1. TS2 (aqueous Ge–Si cleavage by OH⁻, GeH(GeH3)(SiH3)-SiH3 cluster model of SiGe), 3 further explicit waters, etchant at 1 mol/L, direct path with no adduct; at this point: H transfer: B3LYP-D4/C-PCM Ge-Si bond distance (bond to the leaving group) 4.113 Å, imaginary frequency (absolute value) 1230 cm^-1
2. bare (110) face of molybdenum, reaction Hf(NMe2)4 → C8H23HfN4* + H* (by C-H scission; Hf(NMe2)4 = tetrakis(dimethylamido)hafnium) at a full inhibitor layer of bis(dimethylamino)dimethylsilane (bound by SiMe2(NMe2)2 → SiC6H17N2* + ½ H2; 2.0 per nm²), 1.54 nm² periodic slab model: rev-vdW-DF2//r2SCAN+rVV10 (remark: not checked against measurements; an unconfirmed saddle; the inhibitors move aside, over an unknown barrier) TS energy relative to separated reactants 1.17 eV, ΔE‡ (from the adsorbed state) 1.73 eV, shift of the transition-state energy by the inhibitor, inhibited less uninhibited surface, each at its best site 3.99 eV
3. non-crystalline InGaZnO4 formed by cooling at 270 kelvin per picosecond, O atom (bonded to 2 Ga and 1 Zn; 2.82 Å from the defect) at interstitial H (charge -1; as H on metal; nearest metals Ga at 1.7 Å, In at 2.0 Å, In at 2.7 Å, Ga at 3.1 Å and Ga at 3.1 Å): r2SCAN (remark: such values missed their lab check; a learned potential made the glass; usually not the lowest form at this charge; the sign means little, as η is near 1) ¹⁷O quadrupole coupling C_Q (eQV_zz/h) -4.22 MHz, quadrupolar asymmetry parameter η_Q 0.90
4. Be + Ti system (two neutral atoms in free space), lowest-energy electronic solution found, classical scattering integral over the repulsive part of the pair potential, energy as E_CM: scalar-relativistic MP2 (remark: not checked against measurements) MTCS at 100 eV 1.76 Å², MTCS at 300 eV 0.901 Å², MTCS at 1000 eV 0.359 Å², MTCS at 3000 eV 0.135 Å²
5. tetragonal (P42/nmc) ZrO2 with Gd on 6.25% of the cation sites and compensating vacancies on 1.56% of the O sites, clamped to the polar phase's (001) plane at +1% biaxial strain, in its own lowest orientation, one quasi-random Zr30Gd2O63 cell: r2SCAN+rVV10 density ρ 6.060 g/cm³, effective frequency of the polar phonons 175 cm^-1
6. gas-phase reaction Ir(dmap)3 + H2O → Ir(OH)(dmap)2 + Hdmap, dmap: 1-dimethylamino-2-propoxo: PBE0-D3(BJ) (remark: not checked against measurements) heat of reaction at 298 K (ΔH, negative if exothermic) 48.2 kJ/mol, ΔrS(298 K, 1 bar) 90 J/(mol K)
7. zinc-blende GaAs (space group F-43m), Bi on As's site, neutral, 1e20 defects/cm³: r2SCAN + T-matrix and Boltzmann transport (remark: this method missed its lab check) mean phonon-defect scattering rate τ⁻¹ at 0.5 THz from the mass perturbation V_M alone 0.044 ns⁻¹, mean phonon-defect scattering rate τ⁻¹ at 1 THz from the mass perturbation V_M alone 1.1 ns⁻¹, mean phonon-defect scattering rate τ⁻¹ at 1.5 THz from the mass perturbation V_M alone 17 ns⁻¹, mean phonon-defect scattering rate τ⁻¹ at 2 THz from the mass perturbation V_M alone 58 ns⁻¹, mean phonon-defect scattering rate τ⁻¹ at 3 THz from the mass perturbation V_M alone 18 ns⁻¹, mean phonon-defect scattering rate τ⁻¹ at 4 THz from the mass perturbation V_M alone 18 ns⁻¹
8. monoclinic gallium oxide, interstitial H atom paired with interstitial O (H_i–O_i), charge -1, C1 but nearly Cs symmetry, local vibrational mode: the 3rd highest of 5, a bend or wag of H across its bond to O: RPBE at r2SCAN's lattice vibrational frequency in the harmonic approximation 1019 cm^-1
9. aqueous cleavage of the Si-N bond of Si(SiH3)(NH2)2-NHSiH3 (a cluster model of silicon-rich nitride) by water (helped by H3PO4), with 3 extra explicit water molecules and 1 M etchant, via an associative route: PBE0-D3(BJ)/SMD//B3LYP-D4 (remark: this method missed its lab check; in ωB97M-V/SMD it lies below a neighboring minimum, so is no barrier from that side) Gibbs free energy of the fourth transition state (H transfer) relative to the separated reactants at 25 °C -31.9 kJ/mol
10. SiC (space group P63mc), interstitial C at the Si core of the basal 90° Shockley partial, 4H polytype, Burgers vector 1/3⟨1-100⟩, line along ⟨11-20⟩, glide plane (0001), core structure: glide set, with the double-period reconstruction, one defect per 12.3 Å of line: HSE06 on r2SCAN geometries (remark: not checked against measurements) most stable charge state at the dislocation core with the Fermi level at mid-gap 0.00 e, thermodynamically stable defect charge state in bulk, midgap Fermi level 0.00 e, charge transition level ε(+2/+1) at the dislocation core, relative to the bulk VBM 0.89 eV, charge transition level ε(+1/0) at the dislocation core, relative to the bulk VBM 1.54 eV, charge transition level ε(0/-1) at the dislocation core, relative to the bulk VBM 2.27 eV, charge transition level ε(-1/-2) at the dislocation core, relative to the bulk VBM 2.59 eV
11. gaseous TaCl(NMe2), name: chloro(dimethylamido)tantalum: ωB97M-V//ωB97X-D3(BJ) (remark: a ground state's spin is unsure; spin-contaminated) ground-state 2S + 1 value 2
12. formation of [AlF6]³⁻ and H2O from [AlF5(H2O)]²⁻ and F⁻ in aqueous solution: r2SCAN-D4/SMD//B3LYP-D4 with no outer waters (remark: the same calculation in ωB97M-V/SMD missed its lab check; the method's mean absolute error on like measurements is 8.8 log units) log stability constant (log₁₀ K) at 25 °C 5.9
13. amorphous ternary oxide containing gallium and zinc in a mole ratio of 5 to 1, Ga atom (bonded to 5 O and 1 H; to 4 O without the defect; 1.70 Å from the defect) at an O vacancy holding one H (charge -1; as H on metal; the missing O was bonded to 3 Ga; nearest metals Ga at 1.3 Å, Ga at 2.0 Å, Ga at 2.4 Å, Ga at 3.0 Å and Ga at 3.5 Å): r2SCAN (remark: such values missed their lab check; a learned potential made the glass; metals trap two of the electrons, and in HSE06 such forms are almost never as stable as charge +1) ⁷¹Ga NMR quadrupolar coupling parameter C_Q -22.4 MHz, quadrupolar asymmetry parameter η_Q 0.41
14. hydrogen-occupied oxygen vacancy (one H) in a-In-Ga-Zn-O, metal atomic ratio In:Ga:Zn = 5:1:6, mean over sites, E_F = E_c, versus ½O2 and ½H2: r2SCAN (remark: a learned potential made the glass; not checked against measurements; some of its traps are shallow in r2SCAN, and may ionise in a larger cell) E_f (q = -1) 4.97 eV
15. model SiOCH: methylated a-SiO2, 2.8 Si-CH3 nm⁻², 1.4 OH nm⁻², reaction HCOOH → O2CH* + H* (by O-H scission, opening one of the surface's Si-O bonds), 1.45 nm² periodic slab model: HSE06-D3(BJ)//r2SCAN+rVV10 (remark: r2SCAN+rVV10 missed its lab check on barriers; one patch of a glass that a learned potential made; the slab may have a lower form) ΔE‡ (from the adsorbed state) 1.74 eV, TS energy relative to separated reactants 0.97 eV
16. gas-phase reaction HF + cyclo[OSiH2OSiH2OSiH2OSiH2] → HOSiH2OSiH2OSiH2OSiH2F, second reactant: a molecular model of a siloxane ring of four Si; surface modeled: silica: ωB97X-D3(BJ) reaction entropy ΔS_r (298 K, 1 bar) -109.7 J/(mol K), zero-point vibrational energy contribution to the heat of reaction 8.4 kJ/mol